Computed values

When 4-atom Mg cluster on the clean buckled-dimer Ge(100)-p(2×2) surface (not reacted with the substrate) is calculated with rev-vdW-DF2 (remark: the same calculation in r2SCAN+rVV10 missed its lab check; an atom lies within the surface; may include a change of the surface itself; the flat form isn't level), the energy of the non-flat (heaped or upright) geometry referenced to the flat-lying geometry is 0.71 eV.
When the reaction Cu(dmap)2* → Cu(dmap)* + dmap* on Al-terminated θ-CuAl2(001) precovered with 10.9 O per nm² (1.83 nm² cell, dmap: 1-dimethylamino-2-propoxide) is calculated with harmonic transition-state theory on optB88-vdW//rev-vdW-DF2 (remark: the same calculation in rev-vdW-DF2 missed its lab check on clean surfaces' barriers; the surface itself rearranges; the layer rearranges into a higher form than its reference, and a lower one may exist; an adsorbed state may be short-lived; it may split as it lands; the layer has a lower arrangement that the search missed), the log10 k_fwd (s⁻¹) at 200 °C is 7.1, the log10 k_fwd (s⁻¹) at 300 °C is 7.8 and the log10 k_fwd (s⁻¹) at 400 °C is 8.4.
When the etch step (*O)3Si(OCH3) + HF(g) + HF(g) → (*O)2SiF(OCH3) + *OH + HF(g) (HF breaking the Si-O back bond, with a second HF as the proton's relay) on α-cristobalite SiO2(101) with 4.9 × 10¹⁴ OCH3 cm⁻² (in-plane cell area of 1.63 nm²) is calculated with HSE06-D3(BJ)//r²SCAN+rVV10 with a CCSD(T) cluster correction (remark: r2SCAN+rVV10 missed its lab check on barriers; a better way to the gas may need less), the overall Ea (max. rise from any state to a later one, incl. desorption) is 1.41 eV.
We ran ωB97M-V/C-PCM//B3LYP-D4 on the attack of two HF molecules in water that cleaves the Si–O bond of Si(OH)F2-OSi(OH)3 (a molecular model of SiO2) (associative mechanism, 3 additional explicit waters, preformed etchant complex at 1 mol/L) (remark: this method missed its lab check) and found that its Int3 adduct free energy vs. free reactants (25 °C) is 6.6 kJ mol⁻¹, its ΔG of adduct intermediate IM4 with respect to the separate reactants at 25 °C is -8.7 kJ mol⁻¹, its Gibbs free energy of the fifth transition state (Si–O bond cleavage) relative to the separated reactants at 25 °C is 11.3 kJ mol⁻¹ and its product-complex free energy at 25 °C, referenced to the free reactants is 6.4 kJ mol⁻¹.
When SiH2I2* dissociating to SiH2I* + I* on Ni/Si-terminated NiSi(111) at 1.9 acac/nm² (1.54 nm² cell, acac: acetylacetonate) is calculated with rev-vdW-DF2 (remark: this method missed its lab check on clean surfaces' barriers; any barrier to entering the layer is left out; no saddle was found on the path), the E_max(proposed path) − E(gas-phase reactant) is -0.51 eV.
We ran HSE06 + one-dimensional multiphonon theory on Hf on Si's site next to interstitial O in beta-Si3N4 [P63/m] (net spin 0 μB at charge 0 and 1 μB at charge -1) (remark: a lower electronic state was found; one charge is never the lowest (negative U); the carrier changes its orbital on the way; one vibration describes it poorly; from an extrapolated curve; other routes probably dominate; such values missed their lab check badly, and real capture can be far faster) and found that its electron capture cross section by direct multiphonon emission at 300 K for the defect in charge state 0 is 7.8e-18 cm², its electron capture cross section by direct multiphonon emission at 150 K for the defect in charge state 0 is 2.8e-18 cm², its electron capture cross section by direct multiphonon emission at 450 K for the defect in charge state 0 is 1.4e-17 cm², its electron trapping coefficient at 300 K via direct multiphonon emission, trap charge state 0 prior to capture is 1.1e-10 cm³/s and its activation energy of the electron capture cross-section near 300 K, charge state 0 is 0.04 eV.
We ran r²SCAN on an In atom (neighbours O at 2.04, 2.06, 2.18, 2.19 and 2.22 Å; nearest metal Zn at 3.12 Å; 2.68 Å from the defect) at interstitial H (charge +1; as a hydroxyl; nearest metals Zn at 2.5 Å, In at 2.7 Å, Zn at 2.7 Å, In at 2.8 Å and In at 3.5 Å) in amorphous InGaZnO_x (In/Ga/Zn molar ratio 2/1/2) (remark: such values missed their lab check, which had only other elements; a learned potential made the glass; includes a lasting rearrangement of the glass) and found that its indium-115 quadrupolar coupling C_Q is -223 MHz and its quadrupolar asymmetry parameter ηQ is 0.27.
We ran a mean-field microkinetic model on r²SCAN+rVV10//rev-vdW-DF2 (worse than guessing on published processes) on thermal ALD of Pt on Pt(111) from Pt(CH3)3Cp, then O3, then H2 (doses: 10 Pa for 2 s then 100 Pa for 10 s then 100 Pa for 10 s, with 5 s purges) (remark: this model missed its lab check; the precursor already loosens a ligand as it lands; the model has no sink for the precursor's carbon, so any that stays limits growth) and found that its minimum temperature of the ALD window, scanned from 50 to 400 °C is 75 °C.
When an ordered monolayer of the phosphonic acid C12H11O3P (R-PO(OH)2 → RPO3H* + ½ H2, R = biphenyl-4-yl) on clean Al(111) (packing density 4.84 molecules/nm², 2 per supercell) is calculated with rev-vdW-DF2, the number of adsorbate–surface bonds averaged over the molecules is 2 per molecule and the mean O_ads–Al_surf bond length is 1.97 Å.
When the surface reaction Ta(CH3O)4N* → Ta(CH3O)3N* + CH3O* on the N termination of ε-phase TaN(10-11) is calculated with harmonic transition-state theory on optB88-vdW//rev-vdW-DF2 (remark: the same calculation in rev-vdW-DF2 missed its lab check on barriers), the log10 k_fwd (s⁻¹) at 200 °C is 10.4, the log10 k_fwd (s⁻¹) at 300 °C is 10.9, the log10 k_fwd (s⁻¹) at 400 °C is 11.3 and the lg(k_rev/s⁻¹) at 300 °C, site-normalised, unit coverages is -0.6.
We ran LAK with a full core hole on r²SCAN geometries on an O atom (neighbours Ga at 1.82 Å (which has 4 O), Ga at 1.89 Å (4 O), Ga at 1.91 Å (4 O); 2.5 Å from the defect) at an O vacancy (charge +2; the missing O was bonded to 2 Ga and 2 Zn; nearest metals Zn at 2.1 Å, Ga at 2.2 Å, Ga at 2.5 Å, Zn at 2.6 Å and Zn at 3.1 Å) in gallium zinc oxide (amorphous, 1 Ga per 2 Zn) (remark: such values missed their lab check; a learned potential made the glass; includes a lasting rearrangement of the glass) and found that its oxygen K-edge absorption threshold shift ΔE relative to the same atom in the absence of the defect is 0.14 eV and its O K-edge NEXAFS centroid shift referenced to the same atom without the defect is -0.07 eV.
When the aqueous conversion of [VF(OH)2(H2O)3] (octahedral, triplet) to [VF(OH)2(H2O)2] (trigonal bipyramidal, triplet) (water in the balanced reaction taken as liquid) is calculated with PBE0-D3(BJ)/SMD//B3LYP-D4 with no outer waters (remark: not checked against measurements), the standard ΔG at 25 °C is -12.0 kJ mol⁻¹.
We ran harmonic transition-state theory on rev-vdW-DF2 on the reaction MoH2Cp2* → MoHCp2* + H* on Mo(110) precovered with 1.7 (Cp) per nm² (A = 1.75 nm²) (remark: this method missed its lab check on clean surfaces' barriers; an adsorbate's ring lies on the surface, and has nearly left its metal; may be too fast, as any rise to the separated fragments isn't counted) and found that its log10 k_fwd (s⁻¹) at 200 °C is 11.4, its log10 k_fwd (s⁻¹) at 300 °C is 11.7 and its log10 k_fwd (s⁻¹) at 400 °C is 11.9.
When an O vacancy with added N near the interface of HfO2/SiO2 on Si(001) (0.1 Å into the amorphous SiO2 from interface 1, the upper (001) face of Si against SiO2) is calculated with HISS (remark: one site in one model; shallow levels aren't counted), the charge state of lowest formation energy with EF at the silicon valence band edge is 1 e and the equilibrium defect charge for the Fermi level at EC of Si is -1 e.
We ran r²SCAN+rVV10 on a single Sb adatom on clean AlN(10-10) (remark: this method missed its lab check on barriers) and found that its Ed (hopping, easiest direction) is 0.657 eV.
We ran ωB97M-V//r²SCAN+rVV10 on the reaction Mn* + 2 Cl* + CH3OH(g) → Mn vacancy + MnCl(OCH3)(g) + HCl(g) at a top Mn atom (originally bonded to 5 Cl) on MnCl2(10-14) (1.58 nm² cell) (remark: r2SCAN+rVV10 missed its lab check on which materials etch) and found that its overall reaction energy, normalized per atom removed is 3.99 eV.
When the gas-phase conversion of WOCl2I2 to WOClI3 via protonolysis by HI with release of HCl is calculated with ωB97M-V//ωB97X-D3(BJ) (remark: this method missed its lab check on activation energies), the ΔH‡ (298 K, singlet path, vs. separated reactants) is 52.9 kJ mol⁻¹.
When the etch step *OH + *OH → *O + H2O(g) (H2O forming from OH and a neighbouring OH; once the site has reacted with 2 HCl) on bare hexagonal La2O3(0001) (in-plane cell area of 1.20 nm²) is calculated with HSE06-D3(BJ)//r²SCAN+rVV10 (remark: other bonds change too), the theoretical thin-slab band gap including surface states at the transition state is 5.16 eV, the theoretical Eg (thin slab with surface states, after the step, any gaseous product desorbed) is 5.25 eV, the E_HOMO − E_vac of the slab (after the step, any gaseous product desorbed) is -6.98 eV and the E_LUMO of the reacted slab (E_vac = 0, any gas product removed) is -1.73 eV.
We ran rev-vdW-DF2//r²SCAN+rVV10 on the ligand transfer F* + AlCl(CH3)2 → Cl* + AlF(CH3)2, which hands Cl to the added Zr atom (originally bonded to 6 F; already with 2 Cl in place of as many F) on β-ZrF4(100) plus one ZrF4 formula unit (cell area 1.54 nm²) (remark: r2SCAN+rVV10 missed its lab check on barriers; a higher saddle may lie on the way; a lower path may exist; the barrier may be largely the molecule's release from another site) and found that its E(TS) − E(adsorbed state) is 1.04 eV, its ΔETS (relative to the separated reactants) is -0.38 eV, its reverse barrier from the adsorbed products is 0.42 eV and its overall activation barrier including product desorption (maximum energy increase from any state to a subsequent one) is 1.54 eV.
When the reaction Ru(CH2CHCH2)2(cod)* → Ru(CH2CHCH2)(cod)* + CH2CHCH2* on Ru(0001) precovered with 7.5 NH per nm² (1.59 nm² cell, cod: 1,5-cyclooctadiene) is calculated with optB88-vdW//rev-vdW-DF2 (remark: the same calculation in rev-vdW-DF2 missed its lab check on clean surfaces' barriers; the layer has a lower arrangement that the search missed; it binds differently on the clean surface; the clean surface's value is doubtful), the ΔΔE_TS (covered − clean, each vs. gas phase) is 1.28 eV.
When the reaction SiH3* → SiH2* + H* (further dissociation; following SiH3(NiPr2) → SiH3* + NiPr2*; the grafted Si is bonded to one O of the surface) on clean wurtzite ZnO(10-10) surface (surface supercell of 1.34 nm²) is calculated with r²SCAN+rVV10, the H–Zn distance for the bond formed in the reaction, in the product is 1.54 Å and the Si–O distance for the bond formed in the reaction, in the product is 1.67 Å.
We ran r²SCAN on HSE06 geometries on a substitutional Cl impurity at the C site next to a substitutional Al impurity at the Si site (ClC–AlSi) in 4H-SiC (4H polytype, charge +1, spin 1/2, on the hexagonal site of C and the hexagonal site of Si, about Cs symmetry, nucleus: Si with 4 C at 1.89 to 1.91 Å and 1 Si at 2.64 Å, 2.64 Å from the atom with the most spin) and found that its net spin within the atom's Voronoi cell is 0.051 electrons.
We ran r²SCAN on HSE06 geometries on a substitutional Ca impurity at the Y site (CaY) in C-type Y2O3 (charge 0, spin 1/2, on the Y site with 6 O at a mean 2.28 Å, about C1 symmetry, nucleus: Y with 6 O at 2.22 to 2.31 Å, 2.3 Å from the atom with the most spin) (remark: a lower, rearranged state exists; the isotropic part lacks core polarization) and found that its ⁸⁹Y isotropic hyperfine coupling constant is 7.09 MHz and its ⁸⁹Y uniaxial hyperfine constant (A∥ − a_iso)/2 is -0.34 MHz.
We ran HSE06-D3(BJ)//r²SCAN+rVV10 on the reaction Zr(acnac)3* + F* → Zr vacancy + ZrF(acnac)3(g) (acnac = 4-iminopent-2-en-2-olate) at a top Zr atom (originally bonded to 6 F) on β-ZrF4 (100) surface (cell area 1.54 nm²) (remark: not checked against measurements; a state may be metastable; crowded by its periodic images) and found that its desorption energy (E_des) of the etch product is 3.03 eV.
When a C atom (in C2H6N; bonded to 3 H and N; one of 2 alike) of the adsorbed product of the step SiMe3(NMe2) → SiMe3* + NMe2* on O(2×1)/W(110) with threefold-hollow adsorption at θ_O = 0.5 (adsorption density 0.88 nm⁻²) is calculated with RPBE ΔSCF on r²SCAN+rVV10 geometries (remark: its lab check passed, but had no case like this; the product may have lower forms), the C 1s core-level binding energy (CLBE, Fermi-level reference, aligned to one measured peak) is 285.21 eV.
We ran ωB97M-V/C-PCM//B3LYP-D4 on the aqueous cleavage of the Si-O bond of SiF3-OSiH3 (a cluster model of SiO2) by water (helped by H2SO4) (3 further explicit waters, etchant at 1 mol/L, its parts already together, associative path) (remark: this method missed its lab check) and found that its product-complex free energy at 25 °C, referenced to the free reactants is 34.7 kJ mol⁻¹.
When decomposition of adsorbed RhCl(CO) to adsorbed RhCl and adsorbed CO on Rh(211) with 15.0 preadsorbed O atoms per nm² (A = 1.07 nm²) is calculated with harmonic transition-state theory on rev-vdW-DF2 (remark: this method missed its lab check on clean surfaces' barriers; the surface itself rearranges; the layer rearranges into a higher form than its reference, and a lower one may exist; the search may have missed a lower arrangement of the layer), the log10 k_fwd (s⁻¹) at 200 °C is -9.9, the log10 k_fwd (s⁻¹) at 300 °C is -5.6 and the log10 k_fwd (s⁻¹) at 400 °C is -2.6.
We ran r²SCAN ΔSCF on a substitutional Sr impurity at the Hf site next to a substitutional S impurity at the O site (SrHf–SO) in monoclinic HfO2 [No. 14] (charge 0, on the O site with 3 Hf at 2.04 to 2.14 Å, atom: O with 2 Hf at 1.99 to 2.02 Å and 1 Sr at 2.48 Å, 2.5 Å from the defect) (remark: such values missed their lab check) and found that its O 1s core-level shift relative to the same site in the perfect crystal is -0.73 eV, its O 1s BE shift referenced to the mean over O sites in the pristine host is -0.98 eV, its initial-state O 1s binding-energy shift with respect to the corresponding site in the pristine crystal is -0.57 eV and its final-state term of the O 1s CLS (referenced to the equivalent site in the defect-free bulk) is -0.16 eV.
We ran r²SCAN with HSE06 band edges on Mn at an interstitial site (Mn(i)) in PbZrO3 (lead zirconium oxide) [No. 55] (remark: a lower state may be missing; less sure for a partly filled d or f shell; a charge may not be stable; the host's gap is unsure) and found that its trap level Et − Ev (1−/4−) is 3.57 eV and its trap depth Ec − Et (1−/4−) is 0.28 eV.
When C on S's site in free-standing monolayer WS2 (2H) under 2% biaxial compression is calculated with rev-vdW-DF2 (remark: not checked against measurements), the formation energy when neutral (from graphite and α-S) is 3.66 eV.
When a Zn atom (neighbours O at 1.96, 2.04, 2.08, 2.22 and 2.26 Å; nearest metal In at 2.99 Å; 1.74 Å from the defect) at an O vacancy (charge +2; the missing O was bonded to 2 In and 1 Zn; nearest metals Zn at 1.7 Å, In at 2.5 Å, In at 2.6 Å, In at 3.4 Å and In at 3.5 Å) in amorphous InGaZnO_x (In/Ga/Zn molar ratio 10/1/1) is calculated with r²SCAN ΔSCF (remark: not checked against measurements; a learned potential made the glass; without the cell's charged background, about 0.2 eV higher per unit of positive charge), the Zn 2p XPS binding energy shift vs. the mean over Zn atoms in the defect-free film is 0.63 eV.
When a substitutional Si impurity at the As site next to a substitutional Si impurity at the As site (SiAs–SiAs) in GaAs (gallium arsenide) (charge -1, spin 1/2, about C2v symmetry, nucleus: As with 4 Ga at 2.45 to 2.46 Å, 8.05 Å from the atom with the most spin, mean of 2 alike) is calculated with r²SCAN on HSE06 geometries (remark: probably depends on the cell's size), the CQ(⁷⁵As) is 7.92 MHz and the net spin within the atom's Voronoi cell is 0.020 electrons.